Simulation summary

Interstitial Na at the core of the basal 90° Shockley partial dislocation with C core atoms in SiC in No. 186 (4H polytype, Burgers vector 1/3⟨1-100⟩, line along ⟨11-20⟩, glide plane (0001), core structure: glide set, with the double-period reconstruction, one defect per 12.3 Å of line) was studied in r2SCAN meta-GGA (remark: this method missed its lab check in Si), where its segregation energy to the dislocation with EF at VBM + 0.48 eV, sign chosen so that positive means attraction equals 2.03 eV and its segregation energy to the dislocation with EF at VBM + 2.4 eV, sign chosen so that positive means attraction equals 4.07 eV.
the C–Rh pair (neutral atoms, isolated) (lowest state found, E(AB) − E(A) − E(B)) was studied in scalar-relativistic CCSD(T) (remark: not checked against measurements), where its interatomic potential at 0.45 Å equals 750.7 eV, its interatomic potential at 0.5 Å equals 557.5 eV, its interatomic potential at 0.6 Å equals 317.2 eV, its interatomic potential at 0.7 Å equals 176.1 eV, its interatomic potential at 0.8 Å equals 94.93 eV and its interatomic potential at 0.9 Å equals 49.89 eV.
Within CCSD(T)//ωB97X-D3(BJ), vapor-phase In(NH2)2 splitting into neutral In(NH2) and NH2 fragments (remark: not checked against measurements) is found to have a bond dissociation energy at 0 K of 1.16 eV.
Within rev-vdW-DF2//r²SCAN+rVV10, a neutral C atom on Ge's site in hydrogen-passivated germanium (110) surface (1.36 nm² surface cell) (remark: r2SCAN+rVV10 missed its lab check) is found to have a segregation energy from the 6th layer to the outermost layer, negative when segregation is favoured of -1.41 eV, a segregation energy from the 6th to the 2nd atomic layer, negative if favorable of -0.36 eV, a subsurface segregation energy from layer 6 to layer 3, negative if favored of -0.09 eV and a layer-6-to-layer-4 segregation energy, negative values favour segregation of -0.04 eV.
Within HSE06 on r²SCAN geometries, an In atom (bonded to 5 O; to 6 O without the defect; 2.55 Å from the defect) at an O vacancy (charge +2; the missing O was bonded to 4 In; nearest metals In at 2.0 Å, In at 2.4 Å, In at 2.5 Å, In at 2.7 Å and In at 3.2 Å) in amorphous In2O3 (remark: such values missed their lab check, which had only other elements; a learned potential made the glass; includes a lasting rearrangement of the glass) is found to have a ¹¹⁵In quadrupolar coupling constant C_Q of 339 MHz.
MoO2Cl2 adsorbed on a full inhibitor layer of butylphosphonic acid (bound by BuPO3H2 + OH* → PC4H10O3* + H2O; 4.7 per nm²) on amorphous Ta2O5 with 4.7 OH per nm² (1.27 nm² cell) was studied in transition-state theory on optB88-vdW//r²SCAN+rVV10 (remark: not checked against measurements; one patch of a glass that a learned potential made; the slab has a lower form; with estimated vibrations), where its log10 of the molecular desorption rate constant in s⁻¹ at 250 °C equals 11.8 and its log10 of the molecular desorption rate constant in s⁻¹ at 400 °C equals 12.8.
Mo at a substitutional site in fcc Ir was studied in DFT (PBEsol) (remark: this method missed its lab check), where its formation energy relative to the unstrained crystal at -1.5% hydrostatic volume strain equals 31 meV, its formation energy relative to the unstrained crystal at +1.5% hydrostatic volume strain equals -31 meV, its ΔEf at -2% biaxial strain in the (111) plane equals 63 meV, its ΔEf at +2% biaxial strain in the (111) plane equals -60 meV, its ΔE^f (σ ∥ [100], ε = -1%) equals 8 meV and its ΔE^f (σ ∥ [100], ε = +1%) equals -9 meV.
As on C's site next to interstitial C in C in Fd-3m (charge -1, atom: C with 3 C at 1.33 to 1.38 Å, part of the defect) was studied in HSE06 ΔSCF on r²SCAN geometries (remark: such values missed their lab check), where its C 1s core-electron binding energy shift (ΔCEBE) relative to the pristine lattice equals -6.58 eV.
A hydroxyl's O at interstitial H (charge -1; with two electrons trapped on metals) in amorphous InGaZnO4 of low density (4.75 g/cm³) was studied in HSE06 ΔSCF on r²SCAN geometries (remark: a learned potential made the glass; some sites may ionize in a larger cell; some sites include a lasting rearrangement of the glass; most sites are probably less stable than at charge +1), where its site-to-site variation (1σ) in the O 1s core-level shift across 32 sites equals 0.55 eV.
Within G₀W₀@r²SCAN + r²SCAN relaxation energies, a S-for-O substitution in hafnon (HfSiO4) (remark: a charge may not be stable; the host's gap may be too narrow; the carriers probably lie mostly on the host's atoms; not converged with the cell's size; not checked against measurements) is found to have a (0/+) level relative to the valence band maximum of 1.91 eV.
Within r2SCAN meta-GGA, a Co-for-Si substitution in PtSi in No. 62 (remark: the crystal distorts easily, so it may depend on the cell) is found to have a m_loc(Co defect), sign relative to the total moment of the cell of 1.78 μ_B.
The complex formed by a Ge-for-Zr substitution and a N-for-O substitution in baddeleyite (ZrO2) (charge +3, at a 3-fold site of O, C1 symmetry, local vibrational mode: the only one) was studied in PBEsol at r²SCAN's lattice (remark: its lab check passed, but had no case like this), where its harmonic wavenumber ν̃ equals 987 cm^-1.
single Ni atom on freestanding 1H-MoS2 monolayer with one S vacancy in the top S layer was studied in rev-vdW-DF2 on r²SCAN+rVV10 geometries (remark: the same calculation in r2SCAN+rVV10 missed its lab check), where its E_sheet + E_free atom − E_sheet+atom at the most stable site equals 4.40 eV, its energy of the transition state for crossing the sheet, with the free atom as zero equals -0.34 eV, its most favourable site energy, adatom on the perfect sheet taken as zero equals -0.97 eV and its ΔETS for passing through the sheet (ref. adatom on pristine sheet) equals 3.08 eV.
a free-standing (001) film of 6 cation layers cut from polar orthorhombic (Pca21) HfO2 (polar axis c, with 1 × (OH⁻ added on the positive face and H⁺ added on the negative face) per 26 Å² cell) was studied in r²SCAN on r²SCAN+rVV10 geometries (remark: not checked against measurements; sensitive to the arrangement of H), where its vacuum level (VL) offset of the +P face with respect to the −P face equals 0.09 eV.
Within HSE06 on r²SCAN geometries, a Ga atom (bonded to 4 O; 2.54 Å from the defect) at an O vacancy holding one H (charge -1; as H on metal; the missing O was bonded to 1 In and 2 Ga; nearest metals In at 1.5 Å, Ga at 1.7 Å, Ga at 2.7 Å, Ga at 3.5 Å and In at 3.7 Å) in a-In-Ga-O (cation ratio In:Ga = 1:1) (remark: such values missed their lab check; a learned potential made the glass; metals trap two of the electrons, and in HSE06 such forms are almost never as stable as charge +1) is found to have a quadrupole interaction constant C_Q of the ⁷¹Ga nucleus of 23.0 MHz.
Within rev-vdW-DF2, CH3CH(CH)CH3(ads) on CoAl(110) with Al/Co termination (remark: this method missed its lab check; some starts fell apart, so it may be short-lived) is found to have a formation energy ΔEf with respect to gaseous CH4 and H2 of 2.24 eV.
Within CCSD(T)//ωB97X-D3(BJ), the gas-phase ion-pair formation e⁻ + ZnMe(OSiH3) → Zn(OSiH3)⁻ + CH3⁺ + e⁻ (remark: not checked against measurements) is found to have a thermodynamic energy threshold E_thr at 0 K of 11.06 eV.
the gas-phase dissociative ionization e⁻ + PClBr2 → PBr2⁺ + Cl + 2 e⁻ was studied in PBE0-D3(BJ)//ωB97X-D3(BJ) (remark: not checked against measurements), where its thermodynamic energy threshold E_thr at 0 K equals 11.67 eV.
The complex formed by a Si-for-Al substitution and H in an interstitial position in theta-Al2O3 (most stable configuration of each charge state) was studied in r2SCAN meta-GGA (remark: not checked against measurements), where its relaxation volume of the defect with charge 0 equals 1.3 Å³, its slope of the defect formation energy versus biaxial strain in the (001) plane (tensile positive) for charge state 0 equals 13 meV/% and its strain coefficient of the formation energy for uniaxial stress along [100], tension positive, charge state q = 0 equals -47 meV/%.
Al on Ti's site in rutile TiO2 in P42/mnm (charge 0, spin 1/2, about C1 symmetry, nucleus: Ti with 6 O at 1.84 to 2.17 Å, 2.17 Å from the atom with the most spin) was studied in HSE06 hybrid DFT, where its A_iso(⁴⁷Ti) equals 2.68 MHz, its axial component of the ⁴⁷Ti hyperfine tensor, (A∥ − a_iso)/2 equals -0.16 MHz, its nuclear quadrupole coupling constant CQ of ⁴⁷Ti equals -18.3 MHz, its quadrupolar asymmetry parameter ηQ equals 0.60, its ∫(ρ↑ − ρ↓) dV over the atom's Voronoi cell equals -0.018 electrons and its PAW-sphere s spin population of the atom equals -0.001 electrons.
Within harmonic transition-state theory on r²SCAN+rVV10//rev-vdW-DF2, the reaction Ti(CH3)Br3* → TiBr3* + CH3* on Al-terminated γ-TiAl(110) (remark: the same calculation in rev-vdW-DF2 missed its lab check on barriers; the slab's lower magnetic state isn't used) is found to have a 200 °C forward rate constant, log10(k/s⁻¹) of 6.9, a 300 °C forward rate constant, log10(k/s⁻¹) of 8.1 and a 400 °C forward rate constant, log10(k/s⁻¹) of 9.0.
Within RPBE ΔSCF on r²SCAN+rVV10 geometries, a surface Ru atom (bonded to 6 Al and 4 Ru, and to S of the adsorbate; 0.1 Å above the adsorbate-free surface's top heavy atom; one of 2 alike) beside intact adsorbed EtSH on bare RuAl(110) (coverage 1.00 per nm²) (remark: its lab check passed, but had no case like this; its calibration, in a metal, may not carry over; at best metastable, as a reacted form is lower) is found to have a Ru 3d5/2 BE (vs. EF, one-point calibration to experiment) of 278.91 eV.
the electron-induced dipolar dissociation of gaseous WCl4Br into Cl⁻ and WCl3Br⁺ was studied in ωB97M-V//ωB97X-D3(BJ) (remark: not checked against measurements), where its thermodynamic energy threshold E_thr at 0 K equals 7.22 eV.
Within ωB97X-D3(BJ), gaseous GaOCl⁺ (doublet, cation of: chlorooxogallium) is found to have a Ga–O separation of 1.754 Å, a Ga–Cl separation of 2.014 Å and a bond angle ∠(Cl–Ga–O) of 180 degrees.
Dicarbonyl(cyclopentadienyl)(ethyl)ruthenium adsorbed on amorphous Si3N4 with 4.3 NH2 and 4.3 NH per nm² (1.16 nm² cell, gas at 10 Pa) was studied in transition-state theory on HSE06-D3(BJ)//r²SCAN+rVV10 (remark: not checked against measurements; one patch of a glass that a learned potential made; the slab has a lower form), where its log10 θeq of the intact molecule at 250 °C, neglecting reactions equals -5.9.
Within HSE06 ΔSCF on r²SCAN geometries, a Zn atom (with a share of the trapped electrons; neighbours O at 1.94, 2.11 and 2.11 Å; nearest metal Ga at 2.46 Å; 4.82 Å from the defect) at interstitial H (charge -1; as a hydroxyl; nearest metals In at 2.3 Å, In at 2.5 Å, Zn at 2.5 Å, In at 2.6 Å and In at 2.8 Å) in a-In–Ga–Zn–O with cation ratio In:Ga:Zn = 4:2:3 (remark: not checked against measurements; a learned potential made the glass; metals trap two of the electrons, and in HSE06 such forms are almost never as stable as charge +1; without the cell's charged background, about 0.2 eV higher per unit of positive charge) is found to have an EB(Zn 2p) − ⟨EB(Zn 2p, defect-free film)⟩ of 0.30 eV.
An O atom (bonded to 4 Ga; 2.65 Å from the defect) at interstitial H (charge -1; as H on metal; nearest metals Ga at 1.5 Å, Ga at 2.7 Å, Ga at 2.9 Å, Ga at 3.1 Å and Ga at 3.4 Å) in amorphous Ga2O3 was studied in r2SCAN meta-GGA (remark: such values missed their lab check; a learned potential made the glass; usually not the lowest form at this charge), where its C_Q(¹⁷O) equals 1.61 MHz and its ηQ equals 0.57.
single Ca atom on freestanding 1H-TaS2 monolayer with one S vacancy in the top S layer (initial adsorption site, atom arriving from below) was studied in rev-vdW-DF2, where its net Bader charge of Ca equals 1.46 e, its Hirshfeld moment on Ca equals 0.00 μ_B, its net spin magnetization equals 0 μ_B, its shortest calcium–sulfur distance equals 2.59 Å and its shortest calcium–tantalum distance equals 3.55 Å.
Within HSE06 ΔSCF on r²SCAN geometries, an In atom (neighbours O at 2.12, 2.14, 2.16, 2.18 and 2.63 Å; H at 1.92 Å; nearest metal Ga at 3.11 Å; 1.92 Å from the defect) at interstitial H (charge -1; as H on metal; nearest metals In at 1.9 Å, In at 2.0 Å, Ga at 2.8 Å, Ga at 3.0 Å and In at 3.1 Å) in a-In–Ga–Zn–O with cation ratio In:Ga:Zn = 10:1:1 (remark: not checked against measurements; a learned potential made the glass; usually not the lowest form at this charge; without the cell's charged background, about 0.2 eV higher per unit of positive charge) is found to have an EB(In 3d) − ⟨EB(In 3d, defect-free film)⟩ of 0.10 eV.
Within transition-state theory on r²SCAN+rVV10, HfCl4 adsorbed on a full inhibitor layer of butylamine (bound by BuNH2 → C4H10N* + ½ H2; 6.1 per nm²), less one molecule per cell, on bare W(110) slab (1.48 nm² surface unit cell, gas-phase pressure of 10 Pa) (remark: not checked against measurements; with estimated vibrations) is found to have a log10 θeq of the intact molecule at 250 °C, neglecting reactions of -9.3.
Within PBE0-D3(BJ)//ωB97X-D3(BJ), the dissociative (e,2e) ionization of gas-phase LaCl2(SH) to SH⁺ and neutral LaCl2 (remark: not checked against measurements) is found to have a thermodynamic energy threshold E_thr at 0 K of 14.28 eV.
H_i in a-In-W-O (In:W = 14:1) (-1 charge state, H–In bond lengths 1.90 Å and 1.98 Å, shortest H···O distance 2.56 Å) was studied in r2SCAN meta-GGA (remark: a learned potential made the glass; this method's wavenumbers just missed their lab check), where its frequency of the highest harmonic H mode equals 1224 cm^-1 and its H Bader charge equals -0.42 e.